DFT results

At the DFT-PBEsol level, ZnSe (space group P4₂/mnm, No. 136) shows an ε(0) of 10. Experimentally, ZnSe (F-43m) has a static permittivity of 9.2 (300 K).

At the DFT-PBEsol level, CaBiO₃ (space group R3, No. 146) (at 15 GPa) shows an ε(0) of 16.

According to DFT-PBEsol, BaSeI (space group Immm, No. 71) has an ε(0) of 8.

According to DFT-PBEsol, CaAlGaTe₄ (space group Ama2, No. 40) (remark: doubtful) has an ε(0) of 15.

According to DFT-r2SCAN, SrHOI (space group P63mc) (-3% biaxial strain in the (0001) plane, other dimensions held) has an ε(0) of 7.

At the DFT-r2SCAN level, Na₂Li₂CaP₂ (space group R-3m, No. 166) (on the lattice of Na2Li2SrP2) shows an ε(0) of 16.

At the r2SCAN+D3(BJ) level, Mg₂Cd₃ZnO₆ (space group C2, No. 5) shows an ε(0) of 8.

According to DFT-r2SCAN, Sr₂AlO₃H (space group I4mm, No. 107) (+3% biaxial strain in the (110) plane, other dimensions held) has an ε(0) of 13.